* gaseous AlMe2(SMe), name: (methanethiolato)dimethylaluminium: G0W0@ωB97X-D3(BJ)//ωB97X-D3(BJ) binding energy of occupied level 1 (counted from the highest, with levels of like energy grouped) 9.2 eV
* gaseous CuH(acac), name: (acetylacetonato)hydridocopper: G0W0@ωB97X-D3(BJ)//ωB97X-D3(BJ) (remark: not checked against measurements) binding energy of occupied level 1 (counted from the highest, with levels of like energy grouped) 9.0 eV, binding energy of occupied level 2 (counted from the highest, with levels of like energy grouped) 9.4 eV, binding energy of occupied level 3 (counted from the highest, with levels of like energy grouped) 9.9 eV, binding energy of occupied level 4 (counted from the highest, with levels of like energy grouped) 10.4 eV, binding energy of occupied level 5 (counted from the highest, with levels of like energy grouped) 10.9 eV, binding energy of occupied level 6 (counted from the highest, with levels of like energy grouped) 11.3 eV